Calculated properties

When the gas-phase reaction NbBr5 → NbBr4 + Br is calculated with a collision-limit estimate on ωB97M-V//PBE0-D3(BJ) with Lindemann falloff (remark: not checked against measurements; unsure, as CCSD(T) disagrees), the log k upper limit (base 10, k in s⁻¹) at 300 °C and 100 Pa N2 is -0.4.